With r²SCAN, we obtain for CuMg(SO4)2 in P2_1/c (at a temperature of 600 K) a frequency below which heat is carried (50%) of 62 cm-1 and a frequency below which heat is carried (90%) of 237 cm-1.

Calculations on CuAuGa2O4 in P-6m2 (at 600 K) with r²SCAN yield a frequency below which heat is carried (50%) of 67 cm-1 and a frequency below which heat is carried (90%) of 235 cm-1.

Calculations on Tm6UO12 in R-3 (at a temperature of 300 K) with r²SCAN yield a frequency below which heat is carried (50%) of 48 cm-1 and a frequency below which heat is carried (90%) of 133 cm-1.

With r2SCAN+U, we obtain for Zn2MnO4 in P4322 (at 600 K) a frequency below which heat is carried (50%) of 57 cm-1 and a frequency below which heat is carried (90%) of 97 cm-1.